First-principles data

We ran r2SCAN meta-GGA on Te substituting for P at the In core of a 90° Shockley partial in InP (indium phosphide) in F4̄3m (Burgers vector 1/6⟨112⟩, line along ⟨110⟩, glide plane (111), core structure: glide set, with the double-period reconstruction, one defect per 16.7 Å of line) and found that its dNN(Te) at the dislocation core, q = +1 is 2.90 angstrom, its net atomic charge of Te at the dislocation core from Löwdin population analysis, charge state +1 is 0.03 e, its distance of the lowest-energy site from the dislocation core centre, charge state +1 is 4.1 angstrom and its Voronoi excess volume, before segregation, of its most favourable core site at charge +1 is 7.4 %.
We ran r2SCAN meta-GGA on Te substituting for Sb at the Ga core of a 90° Shockley partial in GaSb (gallium antimonide) in F4̄3m (Burgers vector 1/6⟨112⟩, line along ⟨110⟩, glide plane (111), core structure: glide set, with the double-period reconstruction, one defect per 17.3 Å of line) and found that its dNN(Te) at the dislocation core, q = +1 is 2.73 angstrom, its net atomic charge of Te at the dislocation core from Löwdin population analysis, charge state +1 is 0.22 e, its distance of the lowest-energy site from the dislocation core centre, charge state +1 is 1.1 angstrom and its Voronoi excess volume, before segregation, of its most favourable core site at charge +1 is 2.7 %.